First-principles data

CrCoP in Pnma, (010) surface, 5.2 Å film; PBEsol; electronic density of states near the Fermi level (within about 0.2 eV): 0.889 states/eV per atom; electron spin polarization in an energy window around EF: 25.69 %; highest spin magnetic moment among all atomic sites: 2.487 μB
Pt8Al intermetallic, film, in (100) orientation,, thickness ≈ 8 Å, indexed as {110} in the underlying cubic cell, Ni substituted for the outermost Pt; v2-sregTM; electronic density of states near the Fermi level (within about 0.2 eV): 0.866 states/eV per atom; electron spin polarization in an energy window around EF: -34.30 %; highest spin magnetic moment among all atomic sites: 0.981 μB
In6GaSn2 in C2/m, (100) surface, 6.2 Å film; HSE06 (remark: doubtful); electronic density of states near the Fermi level (within about 0.2 eV): 0.353 states/eV per atom
Au4In intermetallic in I4/m, (100) surface, 9.9 Å thick layer; r2SCAN+D3(BJ); electronic density of states near the Fermi level (within about 0.2 eV): 0.278 states/eV per atom
gold tin antimonide Au2SnSb in R-3m; SOGGA; electronic density of states near the Fermi level (within about 0.2 eV): 0.472 states/eV per atom; average Fermi velocity: 9.987 10⁵ m/s
palladium titanium germanide PdTi2Ge2 in P4/mbm; PBEsol; electronic density of states near the Fermi level (within about 0.2 eV): 0.651 states/eV per atom
Nb2Cu in P4/nmm, (001) surface, 9.0 Å film; N12; electronic density of states near the Fermi level (within about 0.2 eV): 1.110 states/eV per atom
nickel copper tin antimonide Ni6Cu3Sn2Sb in P-3m1, (10-10) surface, 7.2 Å thick layer; r²SCAN (remark: doubtful); electronic density of states near the Fermi level (within about 0.2 eV): 0.683 states/eV per atom
γ-nickel; LDA; electronic density of states near the Fermi level (within about 0.2 eV): 1.712 states/eV per atom; average Fermi velocity: 2.790 10⁵ m/s; electron spin polarization in an energy window around EF: -79.33 %; highest spin magnetic moment among all atomic sites: 0.616 μB; vs lab value: ordered moment 0.6 μB (fcc, for Ni, 0 K, neutron diffraction)
Ta2NbW5 intermetallic in I4/mmm, (100) surface, 6.8 Å thick layer; r²SCAN; electronic density of states near the Fermi level (within about 0.2 eV): 0.865 states/eV per atom
gold indium antimonide Au3In5Sb in Imm2, (100) surface, 9.3 Å thick layer; LDA; electronic density of states near the Fermi level (within about 0.2 eV): 0.407 states/eV per atom
BaIr2BAs in I4mm, (100) surface, 11.9 Å film; HSE06; electronic density of states near the Fermi level (within about 0.2 eV): 0.221 states/eV per atom
VRhNiZn in P4mm, (110) surface, 7.7 Å film; HSE06; electronic density of states near the Fermi level (within about 0.2 eV): 0.619 states/eV per atom
ScTiSnN in P63mc, (11-20) surface, 7.9 Å film; r2SCAN+SOC; electronic density of states near the Fermi level (within about 0.2 eV): 0.569 states/eV per atom
Pd3Cu intermetallic in P63/mmc, (0001) surface, 6.7 Å thick layer; HSE06 (remark: doubtful); electronic density of states near the Fermi level (within about 0.2 eV): 0.562 states/eV per atom
MgZr2As2 in P4/mbm, (100) surface, 14.6 Å film; LDA; electronic density of states near the Fermi level (within about 0.2 eV): 0.791 states/eV per atom
VW8Mo4 intermetallic in R-3m, (10-11) surface, 11.4 Å thick layer; optPBE-vdW; electronic density of states near the Fermi level (within about 0.2 eV): 0.740 states/eV per atom
MgIn2As2 in P63/mmc, (11-20) surface, 8.1 Å film; PBEsol (remark: doubtful); electronic density of states near the Fermi level (within about 0.2 eV): 0.121 states/eV per atom
Ti2PtNiAl2 intermetallic in P-6m2, (11-20) surface, 6.5 Å thick layer; r2SCAN+rVV10; electronic density of states near the Fermi level (within about 0.2 eV): 1.094 states/eV per atom
Zr3NO in R-3, (0001) surface, 5.2 Å film; r²SCAN; electronic density of states near the Fermi level (within about 0.2 eV): 0.740 states/eV per atom
NbPd2 intermetallic, film, in (010) orientation,, thickness ~10 Å, Ni replacing the outermost Pd atoms; r²SCAN; electronic density of states near the Fermi level (within about 0.2 eV): 0.966 states/eV per atom
scandium nickel carbide ScNiC2 in P4/nmm, (100) surface, 8.3 Å thick layer; SG4; electronic density of states near the Fermi level (within about 0.2 eV): 0.484 states/eV per atom
Zr2Zn3 intermetallic in P4/mbm, (100) surface, 6.5 Å thick layer; PBEsol; electronic density of states near the Fermi level (within about 0.2 eV): 0.744 states/eV per atom
calcium manganese antimonide CaMnSb2 in P4/nmm, (100) surface, 6.4 Å thick layer; HSE06 (remark: not the ground state); electronic density of states near the Fermi level (within about 0.2 eV): 0.437 states/eV per atom; electron spin polarization in an energy window around EF: 43.44 %; highest spin magnetic moment among all atomic sites: 3.729 μB
RhPtNiGa intermetallic in F-43m; PBEsol; electronic density of states near the Fermi level (within about 0.2 eV): 1.133 states/eV per atom; average Fermi velocity: 1.950 10⁵ m/s; electron spin polarization in an energy window around EF: -63.96 %; elastic tensor component C11: 229.4 GPa; elastic tensor component C12: 229.9 GPa; elastic tensor component C44: 123.4 GPa
MgNi intermetallic in P63/mmc, (10-10) surface, 4.3 Å thick layer; r2SCAN+rVV10; electronic density of states near the Fermi level (within about 0.2 eV): 0.725 states/eV per atom
scandium ruthenium nickel silicide ScRuNiSi2 in I-4m2, (100) surface, 11.5 Å thick layer; HSE06; electronic density of states near the Fermi level (within about 0.2 eV): 0.330 states/eV per atom
PtCu2Al intermetallic in F-43m, (110) surface, 4.2 Å thick layer; WC (remark: doubtful); electronic density of states near the Fermi level (within about 0.2 eV): 0.398 states/eV per atom
Ru2LaSi2N in I4/mmm, (100) surface, 6.1 Å thick layer; PBEsol; electronic density of states near the Fermi level (within about 0.2 eV): 0.501 states/eV per atom
Au3Cu2 intermetallic in Immm, (001) surface, 15.0 Å thick layer; r²SCAN; electronic density of states near the Fermi level (within about 0.2 eV): 0.292 states/eV per atom
Ta2Mo3 in P4/mmm, (110) surface, 6.7 Å film; HSE06; electronic density of states near the Fermi level (within about 0.2 eV): 0.787 states/eV per atom
Y4Ru3Ni intermetallic, film, in (100) orientation,, thickness ≈ 7 Å, indexed as {110} in the underlying cubic cell, Co substituted for the outermost Ni; HSE06 (remark: doubtful); electronic density of states near the Fermi level (within about 0.2 eV): 0.418 states/eV per atom